Computed values

* Ba2YCoO5 in P2_1/c: r2SCAN+U maximum local moment m_max 2.78 Bohr magnetons, volume magnetization μ0M 0.00 T, magnetic energy difference ΔE = E_other − EFM (lowest-energy other order) -4 meV per magnetic atom
* Y20MnSi11 in Amm2: LDA maximum local moment m_max 1.72 Bohr magnetons, volume magnetization μ0M 0.00 T, absolute DOS spin polarization at EF 0.00 %, magnetic energy difference ΔE = E_other − EFM (lowest-energy other order) -5 meV per magnetic atom